Ta5TiC6 (space group Cmmm)
functional: GGA-PBEsol
remark: doubtful: the k-mesh, or the interpolation on it, may be too coarse
b: 13.23 Å
minimum first-shell distance around Ta: 2.182 Å
maximum first-shell Ta–neighbour separation r_max: 2.247 Å